{"compound": "gaseous RhH(CO)4", "method": "PBE0-D3(BJ)", "distance from the Rh centre to the nearest C ligand atom [angstrom]": 1.938, "longest Rh-C bond length from the central atom to a ligand [angstrom]": 1.959, "r(Rh–H) between the central atom and the ligand [angstrom]": 1.581, "q(Rh) from IAO population analysis, central atom [e]": 0.60, "Bader atomic charge at the Rh centre [e]": 0.47}
{"compound": "Al-terminated Al3Ti(110) with an adlayer of N(CH3)3", "system": "cell cross-section 1.4 nm^2", "method": "optB88-vdW//rev-vdW-DF2", "remark": "not checked against measurements", "average E_ads at 0.7 adsorbates/nm², negative for exothermic adsorption [eV]": -1.10, "average E_ads at 1.4 adsorbates/nm², negative for exothermic adsorption [eV]": -1.06, "average E_ads at 2.1 adsorbates/nm², negative for exothermic adsorption [eV]": -1.01}
{"compound": "AlN in the flat-layer P6_3/mmc-type hexagonal structure (planarity imposed), 8.33% of cation sites occupied by La", "system": "epitaxial constraint: wurtzite-phase (0001), biaxial strain 0%, single quasirandom configuration, Al44La4N48", "method": "LDA", "remark": "not checked against measurements", "ΔE relative to the wurtzite film [meV per formula unit]": 421.2}
{"compound": "neutral Br atom interacting with a neutral Cs atom in vacuum", "system": "lowest state found, repulsive part of V(R), classical collision of moving Br with stationary Cs, lab-frame projectile energy", "method": "scalar-relativistic r²SCAN", "remark": "not checked against measurements", "nuclear stopping cross section at 160 eV [eV Å²]": 430, "nuclear stopping cross section at 480 eV [eV Å²]": 775, "nuclear stopping cross section at 1601 eV [eV Å²]": 1380, "nuclear stopping cross section at 4804 eV [eV Å²]": 2160}
{"compound": "pristine am-InGaZnO4 surface", "system": "Cl atom (in CH3AlCl; bonded to Al) of reacted AlMe2Cl (split into CH3AlCl (on O) and CH3 (on O)), at a coverage of 0.86/nm²", "method": "r²SCAN ΔSCF on r²SCAN+rVV10 geometries", "remark": "its lab check passed, but had no case like this; one small patch, and a learned potential made the glass; other products may be lower", "binding energy Eb of the chlorine 2p3/2 level with respect to the vacuum level of the surface without adsorbates (calibrated to one measured line) [eV]": 204.66}
{"compound": "gas-phase dissociative electron attachment e⁻ + FeCpCl(CO)2 → FeCp(CO)2⁻ + Cl", "method": "B2GP-PLYP-D3(BJ)//ωB97X-D3(BJ)", "remark": "not checked against measurements; the double hybrid and the other functionals disagree", "thermodynamic energy threshold E_thr at 0 K [eV]": 0.05}
{"compound": "monolayer GaSe-type AlS on a polar monolayer of CuInP2S6", "system": "√3×√3 on 1×1 cells, rotated by 30°, the polar layer strained to fit, the polar layer's dipole away from GaSe-type AlS, which lies on its side without the Cu", "method": "HSE06 on r²SCAN+rVV10 geometries", "remark": "not checked against measurements", "valence band maximum relative to the vacuum above (at 0.73 of the way from Γ to M in the supercell's folded zone) [eV]": -6.704, "share of the VBM partial charge density in layer 1 from the bottom [%]": 6, "share of the VBM partial charge density in layer 2 from the bottom [%]": 94, "conduction band minimum at the supercell Γ point relative to the vacuum level above [eV]": -4.378, "CBM weight on layer 1 from the bottom [%]": 99, "CBM weight on layer 2 from the bottom [%]": 1}
{"compound": "monoclinic hafnium oxide", "space_group": "P2_1/c, No. 14", "system": "Ag dopant on a Hf site (Ag_{Hf}), most stable geometry for each charge state", "method": "DD-r²SCAN", "remark": "not checked against measurements", "lowest principal value of the elastic dipole tensor for q = -3, EF = E_VBM (positive = expansive) [eV]": 10.9, "intermediate principal value of the elastic dipole tensor (positive = expansive) for charge state -3, Fermi level at the VBM [eV]": 15.5, "maximum eigenvalue of the elastic dipole tensor Pij for q = -3 and EF = E_VBM (positive = expansive) [eV]": 26.3}
{"compound": "hydroxylated anatase TiO2(001), with 4.7 terminal OH per nm²", "system": "surface O atom (bonded to H and Ti; accepting an H bond from O, donating an H bond to O; 0.1 Å below the surface's top heavy atom; O-Ti 1.84 Å; one of 3 alike)", "method": "PBEsol ΔSCF on r²SCAN+rVV10 geometries", "remark": "the real surface's full reconstruction is left out", "O 1s binding energy (referenced to the vacuum level, calibrated to one measured line) [eV]": 536.95, "O 1s chemical shift referenced to the substrate's own O 1s line [eV]": 1.27}
{"compound": "non-crystalline Al3O3N", "system": "reaction Al-N + H2O → Al-OH + H-N of one molecule with one Al-N bond, arithmetic mean across 3 typical bonds", "method": "r²SCAN+rVV10", "remark": "this method missed its lab check on reaction energies; a learned potential made the glass; the search is unsure in glasses with a metal; many such bonds gave no path; at some sites the attacked bond doesn't fully break", "reaction energy ΔE referenced to the isolated molecule and the bare glass, negative if favorable [eV]": 0.36}
{"compound": "HF adsorbed on graphite(0001)", "system": "molecular adsorption, coverage 0.77 nm⁻²", "method": "RPA@PBEsol//r²SCAN+rVV10", "remark": "not checked against measurements", "E_slab+ads − E_slab − E_ads,free [eV]": -0.07}
{"compound": "tetragonal strontium titanate", "space_group": "I4/mcm, No. 140", "system": "Al dopant on a Ti site (Al_{Ti}), charge 0, spin 1/2, about C1 symmetry, nucleus: O with 1 Al at 1.90 Å, 1 Ti at 1.96 Å and 4 Sr at 2.75 to 2.78 Å, 2.61 Å from the atom with the most spin", "method": "PBEsol on HSE06 geometries", "remark": "this charge is never the stable one; some of the distortion may be the host's own", "isotropic hyperfine interaction with the oxygen-17 nucleus [MHz]": -7.62, "oxygen-17 anisotropic hyperfine constant b, defined by A∥ = a + 2b [MHz]": -17.1, "net spin within the atom's Voronoi cell [electrons]": 0.111}
{"compound": "Al0.67Sc0.33N in the flat-layer P6_3/mmc-type hexagonal structure (planarity imposed), 16.7% of cation sites occupied by La", "system": "relaxed lattice parameters and positions (zero stress), one Al24Sc16La8N48 SQS, no configurational averaging", "method": "r²SCAN", "remark": "not checked against measurements", "cell length a [angstrom]": 3.621, "cell length c [angstrom]": 4.524}
{"compound": "gas-phase dissociative electron attachment e⁻ + SnMeCl → SnCl⁻ + CH3", "method": "B2GP-PLYP-D3(BJ)//ωB97X-D3(BJ)", "remark": "not checked against measurements", "thermodynamic energy threshold E_thr at 0 K [eV]": 1.03}
{"compound": "H loss from Si2H6* to give SiH3SiH2* and H* on the Si-terminated (112) facet of tetragonal-phase MoSi2 already carrying 7.3 O adatoms per nm²", "system": "cell cross-section 1.24 nm^2", "method": "rev-vdW-DF2", "remark": "the layer has a lower arrangement that the search missed; the surface itself rearranges; counts from the reactant's rearranged layer; may include a further rebuilding of the surface; a lower path may have been missed", "Si-H bond length in the transition state (breaking bond) [angstrom]": 1.85, "ν_imag of the transition state (magnitude, slab frozen) [cm^-1]": 577, "q_Bader(ads) at the TS [e]": -0.21, "ΔE_ZPE‡ for the forward reaction [eV]": -0.06}
{"compound": "Al-substituted polar orthorhombic Hf0.5Zr0.5O2 with Al on 6.25% of cation sites, having compensating vacancies on 1.56% and uncompensated vacancies on 1.56% of its O sites", "system": "relaxed lattice parameters and positions (zero stress), one Hf15Zr15Al2O62 SQS, no configurational averaging", "method": "HSE06", "remark": "not checked against measurements", "bulk modulus (Voigt–Reuss–Hill average) [GPa]": 195, "shear modulus G (VRH) [GPa]": 92}